First-principles data

ωB97M-V//ωB97X-D3(BJ) gives gaseous WF4(NEt2) (name: (diethylamido)tetrafluorotungsten) (remark: not checked against measurements) an IE_ad of 7.70 eV.